Calculated properties

TiC (100) (Fm-3m) on a Ba3As14 (001) (P2_1/c) substrate; r²SCAN+rVV10; closest atomic contact across the interface 1.91 angstrom; interface dipole barrier -0.180 eV
P21/c NdCuS2(110) on P-4m2 Ga2AsP(100) [zincblende (110)]; r²SCAN+rVV10 with HSE06 band edges (remark: 4f levels left out); hole barrier from NdCuS2 into Ga2AsP 0.00451 eV; electron barrier from Ga2AsP into NdCuS2 0.316 eV
Mg (0001) coating on anti-rutile-structured Ti2N (111); r²SCAN+rVV10; reversible work per unit area to separate the interface into two free surfaces 1.85 J/m^2; work of adhesion (capped at twice the metal surface energy) 1.33 J/m^2; wetting angle 0 degrees; interface distance d_int 2.29 angstrom
MgWO4 (010) (P2/c) contacted by Au (111) (Fm-3m); r²SCAN+rVV10 with HSE06 band edges (remark: this method failed a lab check: a barrier's change between two metals on one substrate); electron injection barrier 1.76 eV; hole injection barrier 3.05 eV